DFT results

CrMoN2 (P-3m1), P-3m1 order with 62% unlike pairs by PBEsol (remark: doubtful: the cells may differ in a second way, such as a distortion that only some of them made, so their differences needn't come from the stated change) → N(E) within ~0.4 eV of E_F 0.609 states/eV per atom, relative energy E_rel (reference: Cm ordering) 0.631 meV per atom
TiPtPd2Ge2 (P2/m), on the lattice of ZrPtPd2Ge2 by PBE → N(E) within ~0.4 eV of E_F 0.709 states/eV per atom
TiZn2 Laves phase, +3% biaxial strain in the (0001) plane by SCAN (remark: doubtful) → N(E) within ~0.4 eV of E_F 1.053 states/eV per atom
MgTi4O8 (R-3m), +1.6% biaxial strain in the (0001) plane, other dimensions held by PBEsol → N(E) within ~0.4 eV of E_F 0.336 states/eV per atom, elastic strain energy 6.117 meV per atom, mean biaxial stress (tension positive) 5.718 GPa
chlorine, 2D sheet by MS2 → N(E) within ~0.4 eV of E_F 0.399 states/eV per atom
spinel nickel cobalt sulfide, +1.6% uniaxial strain along [110] by r2SCAN → N(E) within ~0.4 eV of E_F 0.495 states/eV per atom
tantalum ditelluride (P63mc) by PBE → N(E) within ~0.4 eV of E_F 0.679 states/eV per atom
PdNiGeSi (Pm), at 9 GPa by PBEsol → N(E) within ~0.4 eV of E_F 0.263 states/eV per atom
Mn2IrPd (C2/m), +2% biaxial strain in the (001) plane, other dimensions held by PBE → N(E) within ~0.4 eV of E_F 0.939 states/eV per atom, largest on-site spin moment 3.301 Bohr magnetons
CoVSi4 (R-3m) by PBE → N(E) within ~0.4 eV of E_F 0.457 states/eV per atom
NbTiAlC (P-6m2) by PBE → N(E) within ~0.4 eV of E_F 0.351 states/eV per atom
MoSn3Se8 (P-3m1) by rVV10 → N(E) within ~0.4 eV of E_F 0.385 states/eV per atom
Fe2GaO4 (Imma), -1.2% biaxial strain in the (001) plane by PBE (remark: doubtful) → N(E) within ~0.4 eV of E_F 0.515 states/eV per atom, electron spin polarization in an energy window around E_F 3.47 %
HfWO4 (P21/c) by r2SCAN → N(E) within ~0.4 eV of E_F 0.551 states/eV per atom
Ba2MnHgS4 (P4/mmm), no spin by PBE → N(E) within ~0.4 eV of E_F 0.730 states/eV per atom, energy relative to the FM-initialized state 1426 meV per Mn atom
Si3Sb4 (P63/m) by PBEsol → N(E) within ~0.4 eV of E_F 0.324 states/eV per atom
Ti3W3Al2C4 (P3m1) by PBEsol → N(E) within ~0.4 eV of E_F 0.375 states/eV per atom
TaNbN2 (P-6), +2.25% shear strain between [11-20] and [1-100] by PBE → N(E) within ~0.4 eV of E_F 0.127 states/eV per atom
Ta2NbWAl12 (Pmmm), at 20 GPa by PBE (remark: doubtful) → N(E) within ~0.4 eV of E_F 0.200 states/eV per atom
delta3-molybdenum mononitride, +2% biaxial strain in the (0001) plane by PBE (remark: doubtful: the average over energy may be far from the value at the Fermi level itself, and can even change the other way) → N(E) within ~0.4 eV of E_F 0.395 states/eV per atom
PdRuFe4 (Cmme) by WC → N(E) within ~0.4 eV of E_F 1.454 states/eV per atom, electron spin polarization in an energy window around E_F -3.16 %, largest on-site spin moment 2.773 Bohr magnetons
WFeCu2Sb2 (P4mm), +4.5% uniaxial strain along [110] by PBEsol (remark: doubtful: the average over energy may be far from the value at the Fermi level itself, and can even change the other way) → N(E) within ~0.4 eV of E_F 0.736 states/eV per atom
TaRuO4 (Pmn21) by r2SCAN → N(E) within ~0.4 eV of E_F 0.357 states/eV per atom
Nb3CN2 (Pmmn) by r2SCAN → N(E) within ~0.4 eV of E_F 0.443 states/eV per atom